Computed values

crystal & symmetry & case & functional & remark & result \\
\hline
Ge$_{2}$Bi$_{2}$Te$_{5}$ & - & two-dimensional structure & HSE06 & - & mean distance to the nearest neighbour 3.007 Å; height between the outermost atoms 14.41 Å; lattice constant a 4.299 Å; mean distance from the Te site to its first shell of neighbours 3.070 Å \\
MgSn$_{3}$ & #221 & on the lattice of LaSn3 & PBEsol & - & mean distance to the nearest neighbour 3.345 Å; mean distance from the Mg site to its 12 nearest neighbours 3.345 Å \\
Hg3SnSe3Te & Amm2 & - & r²SCAN & doubtful & mean distance to the nearest neighbour 2.882 Å \\
W$_{2}$P$_{3}$ & #12 & on the lattice of W2As3 & r²SCAN & - & mean distance to the nearest neighbour 2.429 Å; mean distance from the P site to its first shell of neighbours 2.566 Å \\
ZnRhTe & #216 & +2.4% biaxial strain in the (110) plane, other dimensions held & r²SCAN & - & mean distance to the nearest neighbour 2.688 Å; shortest distance from Rh to its first shell of neighbours 2.687 Å; longest distance from Rh to its first shell of neighbours 2.706 Å \\
TaW4ZrN6 & P-6m2 & on the lattice of TaW4MoN6 & r²SCAN & - & mean distance to the nearest neighbour 2.172 Å; mean distance from the Zr site to its 6 nearest neighbours 2.337 Å \\
defect chalcopyrite MnGa$_{2}$Se$_{4}$ & - & spins up-up-down-down & PBEsol & - & mean distance to the nearest neighbour 2.433 Å \\
Sr$_{4}$Al$_{5}$Sn & #38 & on the lattice of Sr4Al5Ga & r²SCAN & - & mean distance to the nearest neighbour 2.925 Å; mean distance from the Sn site to its 3 nearest neighbours 2.656 Å \\
Nb2Ru3Sn2 & R3m & +2.25% shear strain between [1-100] and [11-20] & HSE06 & - & mean distance to the nearest neighbour 2.645 Å; shortest distance from Nb to its first shell of neighbours 2.632 Å; longest distance from Nb to its first shell of neighbours 3.086 Å \\
WV$_{2}$CN$_{2}$ & #69 & on the lattice of CrV2CN2 & PBEsol & - & mean distance to the nearest neighbour 2.022 Å; mean distance from the W site to its 6 nearest neighbours 2.057 Å \\
Ru$_{2}$FeAl & #225 & spins tetrahedral & PBEsol & - & mean distance to the nearest neighbour 2.554 Å \\
ZrSnS$_{4}$ & #115 & -3% uniaxial strain along [001], other dimensions held & HSE06 & - & mean distance to the nearest neighbour 2.545 Å; shortest distance from S to its first shell of neighbours 2.531 Å; longest distance from S to its first shell of neighbours 2.589 Å \\
Ag$_{8}$Al & #12 & - & PBEsol & doubtful & mean distance to the nearest neighbour 2.812 Å; lattice constant a 9.431 Å; lattice constant b 8.546 Å; mean distance from the Ag site to its 12 nearest neighbours 2.860 Å \\
ZrPdAuIn & #216 & +2% biaxial strain in the (111) plane, other dimensions held & r²SCAN & - & mean distance to the nearest neighbour 2.887 Å; shortest distance from Zr to its first shell of neighbours 2.887 Å; longest distance from Zr to its first shell of neighbours 2.944 Å \\
Ti3Cu5 & Cmmm & on the lattice of Ti3Co5 & PBEsol & - & mean distance to the nearest neighbour 2.454 Å; mean distance from the Cu site to its first shell of neighbours 2.577 Å \\
VW$_{4}$Ge$_{3}$ & #140 & +1.5% biaxial strain in the (001) plane, other dimensions held & r²SCAN & - & mean distance to the nearest neighbour 2.576 Å; shortest distance from V to its first shell of neighbours 2.445 Å; longest distance from V to its first shell of neighbours 2.601 Å \\
D0a TaNi$_{3}$ & - & +2% uniaxial strain along [100], other dimensions held & r²SCAN & - & mean distance to the nearest neighbour 2.509 Å; shortest distance from Ni to its first shell of neighbours 2.500 Å; longest distance from Ni to its first shell of neighbours 2.669 Å \\
LuMnOTe2 & C2/m & on the lattice of LaMnOTe2 & PBEsol & - & mean distance to the nearest neighbour 2.446 Å; mean distance from the Lu site to its 3 nearest neighbours 2.218 Å \\
BaCaMn$_{4}$Sb$_{4}$ & #6 & on the lattice of BaCaMn4Bi4 & PBEsol & - & mean distance to the nearest neighbour 2.831 Å; mean distance from the Sb site to its first shell of neighbours 2.761 Å \\
Tl2AsBi & I-42d & +2.4% biaxial strain in the (110) plane, other dimensions held & r²SCAN & - & mean distance to the nearest neighbour 2.835 Å; shortest distance from Bi to its first shell of neighbours 3.008 Å; longest distance from Bi to its first shell of neighbours 3.031 Å \\
eta-AuSn4 & Ccce & +5.4% shear strain between [001] and [100] & r²SCAN & - & mean distance to the nearest neighbour 2.879 Å; shortest distance from Sn to its first shell of neighbours 2.856 Å; longest distance from Sn to its first shell of neighbours 3.114 Å \\
MnBiO$_{4}$ & #141 & spins up-up-down-down & PBEsol & - & mean distance to the nearest neighbour 1.815 Å \\
NbFeGa$_{5}$ & #123 & on the lattice of ZrFeGa5 & r²SCAN & - & mean distance to the nearest neighbour 2.555 Å; mean distance from the Nb site to its 12 nearest neighbours 2.881 Å \\
Pb$_{4}$SO$_{3}$ & #215 & on the lattice of Ba4SO3 & r²SCAN & - & mean distance to the nearest neighbour 2.638 Å; mean distance from the Pb site to its 4 nearest neighbours 2.682 Å \\
PbGe3Si14C2 & Pm & +2% biaxial strain in the (100) plane, other dimensions held & r²SCAN & - & mean distance to the nearest neighbour 2.264 Å; shortest distance from Ge to its first shell of neighbours 2.269 Å; longest distance from Ge to its first shell of neighbours 2.503 Å \\
Ca$_{4}$Sb$_{2}$S & #122 & +1% biaxial strain in the (001) plane, other dimensions held & HSE06 & - & mean distance to the nearest neighbour 2.997 Å; shortest distance from S to its first shell of neighbours 2.963 Å; longest distance from S to its first shell of neighbours 2.963 Å \\
MoWPt$_{4}$ & #12 & +1.6% biaxial strain in the (100) plane, other dimensions held & r²SCAN & - & mean distance to the nearest neighbour 2.758 Å; shortest distance from Pt to its first shell of neighbours 2.741 Å; longest distance from Pt to its first shell of neighbours 2.864 Å \\
LuGaO$_{3}$ & #74 & on the lattice of LaGaO3 & r²SCAN & - & mean distance to the nearest neighbour 2.079 Å; mean distance from the Lu site to its 5 nearest neighbours 2.296 Å \\
MgAgInTe3 & Cm & on the lattice of MgAgGaTe3 & HSE06 & - & mean distance to the nearest neighbour 2.723 Å; mean distance from the In site to its 4 nearest neighbours 2.767 Å \\
Ti$_{2}$MnCdC & #139 & on the lattice of Sc2MnCdC & r²SCAN & - & mean distance to the nearest neighbour 2.318 Å; mean distance from the Ti site to its 2 nearest neighbours 2.303 Å \\
ZrNbRu2Co2 & Imm2 & on the lattice of TiNbRu2Co2 & r²SCAN & - & mean distance to the nearest neighbour 2.547 Å; mean distance from the Zr site to its 16 nearest neighbours 2.895 Å \\
RbBr & #160 & on the lattice of RbCl & HSE06 & - & mean distance to the nearest neighbour 3.322 Å; mean distance from the Br site to its 6 nearest neighbours 3.333 Å \\